Q: What does PET-MAD-S 1.6 (machine-learned potential) give for CaGeO3 perovskite in Pnma (-2.25% biaxial strain in the (100) plane)?
A: The energy relative to the unstrained cell is 14.19 meV/atom and the mean in-plane stress, positive in tension is -10.04 GPa.

Q: What does r²SCAN give for KTlCu4Nb2S8 in Pm (under biaxial strain of +1% in the (100) plane)?
A: The energy relative to the unstrained cell is 0.623 meV/atom and the mean in-plane stress, positive in tension is 0.406 GPa.

Task: estimate the GGA-PBEsol result for Ca2LaTaO6 (calcium lanthanum tantalum oxide) in C2/m (sheared by +2.25% between the [100] and [010] axes).
Answer: energy relative to the unstrained cell 0.444 meV/atom and shear stress 0.449 GPa

Task: estimate the SevenNet-0 (machine-learned potential) result for intermetallic BaCaNi in P2_1/m (uniaxially strained by -2% along [100]) (remark: doubtful: it relaxed to a cell whose proportions differ from the given one's by over 8%).
Answer: energy relative to the unstrained cell 0.710 meV/atom and uniaxial stress, positive in tension -0.325 GPa

Task: estimate the SevenNet-0 (machine-learned potential) result for chalcopyrite MgSiP2 (uniaxially strained by -1% along [110]).
Answer: energy relative to the unstrained cell 0.460 meV/atom and uniaxial stress, positive in tension -0.690 GPa

Q: What does r²SCAN give for Ag2HgCl2Br2 in C2 (sheared by +2.25% between the [001] and [010] axes)?
A: The energy relative to the unstrained cell is 0.194 meV/atom and the shear stress is 0.091 GPa.

Q: What does CHGNet 0.3.0 (machine-learned potential) give for ordered Cd0.75Hg0.25SbAs in R3m (under biaxial strain of +4.5% in the (0001) plane) (remark: doubtful: it relaxed to a cell whose proportions differ from the given one's by over 8%)?
A: The energy relative to the unstrained cell is 4.500 meV/atom and the mean in-plane stress, positive in tension is 0.593 GPa.

Q: What does r²SCAN give for GaAlBP3 in P3m1 ((0001) plane strained biaxially by +1.5%, remaining dimensions unchanged)?
A: The energy relative to the unstrained cell is 5.523 meV/atom and the mean in-plane stress, positive in tension is 3.325 GPa.

Task: estimate the r²SCAN result for CN in Pnnm (under biaxial strain of +0.8% in the (010) plane).
Answer: energy relative to the unstrained cell 2.356 meV/atom and mean in-plane stress, positive in tension 8.057 GPa

Task: estimate the r²SCAN result for pyrite-type PtN2 (uniaxially strained by +0.75% along [001]).
Answer: energy relative to the unstrained cell 1.188 meV/atom and uniaxial stress, positive in tension 5.383 GPa

Task: estimate the PET-MAD-S 1.6 (machine-learned potential) result for intermetallic TaVMoRu in P4mm (under biaxial strain of +0.5% in the (100) plane).
Answer: energy relative to the unstrained cell 1.055 meV/atom and mean in-plane stress, positive in tension 2.125 GPa

Task: estimate the r2SCAN+rVV10 result for GaSb3Se4Te2 in R3m (under biaxial strain of +0.8% in the (0001) plane).
Answer: energy relative to the unstrained cell 0.933 meV/atom and mean in-plane stress, positive in tension 0.702 GPa